Simulation summary

r²SCAN + T-matrix gives interstitial Ni in α-germanium (uncharged) (remark: not checked against measurements; rough, as an atom is too loosely held to be harmonic) a frequency of resonant phonon scattering of 1.5 THz.
HSE06 (partly with r²SCAN force constants) + T-matrix predicts that Ge incorporated on the Si sublattice in 3C-carborundum (F-43m, cubic) (uncharged) (remark: not checked against measurements) has a frequency of resonant phonon scattering of 6.2 THz.
PBEsol (partly with r²SCAN force constants) + T-matrix gives a substitutional F atom in C (carbon) (Fd-3m, cubic) (q = +2, 1 unpaired spin) (remark: not checked against measurements; leaves out scattering by the defect's spin or reorientation; from a small supercell, whose images affect the defect strongly; rough, as a distortion around the defect is nearly unstable; rough, as it relaxed to another structure than r2SCAN's; that move may be an artifact of one k-point) a frequency of resonant phonon scattering of 4.7 THz.
HSE06 (partly with r²SCAN force constants) + T-matrix predicts that interstitial Ni in zinc-blende AlAs (F-43m) (neutral) (remark: not checked against measurements; rough, as an atom is too loosely held to be harmonic) has a frequency of resonant phonon scattering of 1.8 THz.
HSE06 (partly with r²SCAN force constants) + T-matrix gives interstitial O in β-trisilicon tetranitride (uncharged) (remark: not checked against measurements; this method makes the pure crystal's conductivity far too high) a frequency of resonant phonon scattering of 5.4 THz.
HSE06 (partly with r²SCAN force constants) + T-matrix gives Mo incorporated on the Ga sublattice in hexagonal gallium mononitride (q = +1, 2 unpaired spins) (remark: not checked against measurements; the defect's scattering is probably a little low; a weak resonance can come from the cell's size; leaves out scattering by the defect's spin or reorientation; from a small supercell, whose images affect the defect strongly) a frequency of resonant phonon scattering of 3.2 THz.
r²SCAN + T-matrix predicts that As incorporated on the Al sublattice in zinc-blende aluminum monophosphide (uncharged) (remark: not checked against measurements) has a frequency of resonant phonon scattering of 2.5 THz.
PBEsol (partly with r²SCAN force constants) + T-matrix gives Mg on Zn's site in wurtzite ZnO (P63mc) (neutral) (remark: not checked against measurements) a frequency of resonant phonon scattering of 5.2 THz.
r²SCAN + T-matrix predicts that Sc incorporated on the Al sublattice in wurtzite aluminium nitride (P6<sub>3</sub>mc, hexagonal) (uncharged) (remark: not checked against measurements) has a frequency of resonant phonon scattering of 5.2 THz.
PBEsol (partly with r²SCAN force constants) + T-matrix gives Sc incorporated on the Al sublattice in corundum (aluminum(III) oxide) (uncharged) (remark: not checked against measurements) a frequency of resonant phonon scattering of 6.0 THz.
r²SCAN + T-matrix predicts that Pd incorporated on the Ga sublattice in zinc-blende gallium monoarsenide (net charge -1 e) (remark: not checked against measurements; the defect's scattering is probably a little low; a weak resonance can come from the cell's size; rough, as its electronic state depends on the k-points; rough, as an atom is too loosely held to be harmonic; sensitive to a small gap between the defect's levels) has a frequency of resonant phonon scattering of 1.0 THz.
r²SCAN + T-matrix gives Si incorporated on the Zn sublattice in ZnInGaO<sub>4</sub> (IGZO) (R3m, rhombohedral) (ordered cell, defect charge +2) (remark: not checked against measurements; the defect's scattering is probably a little low; a weak resonance can come from the cell's size; the real, disordered material conducts heat much less well) a frequency of resonant phonon scattering of 2.1 THz.
r²SCAN + T-matrix predicts that Al on In's site in zinc-blende InAs (F-43m) (neutral) (remark: not checked against measurements; the host's gap nearly or wholly closes in this functional) has a frequency of resonant phonon scattering of 2.5 THz.
HSE06 (partly with r²SCAN force constants) + T-matrix predicts that Ta incorporated on the B sublattice in c-boron monophosphide (charge state +2, Ta relaxed off-center) (remark: not checked against measurements; from a small supercell, whose images affect the defect strongly) has a frequency of resonant phonon scattering of 3.1 THz.
HSE06 (partly with r²SCAN force constants) + T-matrix gives interstitial Fe in β-gallium sesquioxide (q = +1, 3 unpaired spins) (remark: not checked against measurements; the defect's scattering is probably a little low; a weak resonance can come from the cell's size; leaves out scattering by the defect's spin or reorientation; rough, as an atom is too loosely held to be harmonic) a frequency of resonant phonon scattering of 1.6 THz.
HSE06 (partly with r²SCAN force constants) + T-matrix gives Y incorporated on the Ga sublattice in zinc-blende gallium monophosphide (F-43m, cubic) (uncharged) (remark: not checked against measurements; from a small supercell, whose images affect the defect strongly) a frequency of resonant phonon scattering of 1.9 THz.